Computed values

V_F⁰ (7-fold site) in tetragonal Ba4CaF10 in #87 (30-atom host supercell, chemical potentials taken from the elemental phases) was studied in HSE06 hybrid DFT, where its E_f equals 6.58 eV.

V_S⁰ (site 2 of 4) in rhombohedral Ga3InS4 in #160 (32-atom host supercell, chemical potentials taken from the elemental phases) was studied in vdW-DF-C09 (remark: doubtful: it includes the strain energy of another functional's geometry), where its E_f equals 1.99 eV.

Within HSE06 hybrid DFT, a neutral Pd vacancy in Ti4Pd4Zn in I4/mmm (27-atom cell, from the pure elements) (remark: doubtful: it includes the strain energy of another functional's geometry) is found to have an E_f of 2.43 eV.

Within DFT (PBEsol), the orthorhombic Ge4Mo2Si2W(010) surface in #42 (d_slab = 12.1 Å) is found to have a work function Φ of 4.54 eV.

Si_Zn in orthorhombic GeO3Zn in #62 (1 in every 8 substituted) was studied in PBEsol+D3(BJ) (remark: doubtful: the moment doesn't fit the electron count, so bands are partly filled on this k-mesh), where its calculated largest energy gap near the Fermi level equals 1.504 eV and its calculated highest occupied to lowest unoccupied eigenvalue gap equals 0.000 eV.

orthorhombic Ir5Nb3 in #38 was studied in HSE06 hybrid DFT, where its density of electronic states g(E) within roughly 0.4 eV on either side of the Fermi level equals 0.466 states/eV per atom.

the tetragonal CaGe2IrMn(100) surface in #119 (d_slab = 8.0 Å) was studied in HSE06 hybrid DFT (remark: doubtful: it includes the strain energy of another functional's geometry), where its γ_surf equals 1.22 J/m^2.

Cd_Si (6-fold site) in benitoite-type BaO9Si4 (1 in every 8 substituted) was studied in DFT (PBEsol), where its net magnetic moment of the simulation cell (spin only) equals 2 μB and its largest single-site spin moment (m_max) equals 0.218 μB.

A two-dimensional (2D) nanosheet of monoclinic NbS4W in #8 (2 layers thick) was studied in rev-vdW-DF2, where its density of electronic states g(E) within roughly 0.2 eV on either side of the Fermi level equals 0.485 states/eV per atom.

Within MS2, trigonal AlMo2O8Tl in #164 is found to have a calculated largest energy gap near the Fermi level of 4.136 eV and a calculated highest occupied to lowest unoccupied eigenvalue gap of 4.136 eV.

Within DFT-LDA, V_Se⁰ in monoclinic As3La4Se in #13 (32-atom host supercell, chemical potentials taken from the elemental phases) (remark: doubtful: it includes the strain energy of another functional's geometry) is found to have an E_f of 4.88 eV.

the orthorhombic Cu2HgSe2SiTe2(110) surface in #42 (d_slab = 11.8 Å) was studied in DFT (PBEsol), where its γ_surf equals 0.48 J/m^2.

Within DFT (PBEsol), the orthorhombic Ge4Ir2LaSr(010) surface in #38 (d_slab = 6.6 Å) is found to have a γ_surf of 1.23 J/m^2.

the tetragonal FeTi4(100) surface in #87 (d_slab = 14.1 Å) was studied in HSE06 hybrid DFT (remark: doubtful: it includes the strain energy of another functional's geometry), where its γ_surf equals 2.61 J/m^2.

Sc_Ni⁰ (4-fold site) in hexagonal Ni6P4Sc in #187 (supercell of 33 atoms) was studied in r2SCAN meta-GGA, where its mean outward NN displacement Δr around the defect equals 0.151 angstrom and its maximum atomic displacement in the host lattice equals 0.194 angstrom.

Ag_Au⁰ (next to 4 Ag and 8 Au) in tetragonal AgAu2 in #141 (supercell of 24 atoms, under gold-rich conditions) was studied in r2SCAN+SOC (remark: doubtful: it includes the strain energy of another functional's geometry), where its E_f equals 0.10 eV.

Within r2SCAN meta-GGA, the hexagonal Al3Cu2NiY3(10-10) surface in #189 (d_slab = 6.0 Å) (remark: doubtful) is found to have a density of electronic states g(E) within roughly 0.2 eV on either side of the Fermi level of 0.894 states/eV per atom.

Within HSE12s, the hexagonal Al6NiZn2(10-10) surface in #189 (d_slab = 17.9 Å) (remark: doubtful: the k-mesh, or the interpolation on it, may be too coarse) is found to have a density of electronic states g(E) within roughly 0.2 eV on either side of the Fermi level of 0.250 states/eV per atom.

Within TPSS, a neutral Fe vacancy in BaFeSi3 in I4mm (25-atom cell) is found to have a density of electronic states g(E) within roughly 0.4 eV on either side of the Fermi level of 0.569 states/eV per atom.

Within HSE06 hybrid DFT, tetragonal Pt5WZn4 in #123 (remark: doubtful: it includes the strain energy of another functional's geometry) is found to have an E_form of -0.61 eV/atom.

Within r2SCAN meta-GGA, Al_i⁰ in tetragonal Al3InZr12 in #123 (32-atom host supercell, chemical potentials taken from the elemental phases) is found to have an E_f of 2.97 eV.

hexagonal In3Pd2PtU3 in #174 was studied in DFT (PBEsol), where its theoretical density equals 12.95 g/cc, its mean nearest-neighbour distance equals 2.823 angstrom, its lattice parameter a equals 7.224 angstrom, its unit-cell parameter c equals 4.161 angstrom, its average distance d_avg from Pd to the 9 nearest atoms equals 2.889 angstrom and its average distance d_avg from Pt to the 9 nearest atoms equals 2.915 angstrom.

Within HSE06 hybrid DFT, tetragonal LuNb2ScSi2 in #99 is found to have a calculated band gap of 0.00 eV.

A neutral Sc vacancy in ScAsO3 in R3m (35-atom cell, from the pure elements) was studied in PET-OMat-S+D3(BJ) (machine-learned potential), where its E_f equals 9.30 eV.